Computed values

When As1 F6 Li1 Rb2 [Fm-3m, cubic] (-1.2% uniaxial strain along [001]) is calculated with PBEsol, the cell volume per atom is 14.5 Å3/atom.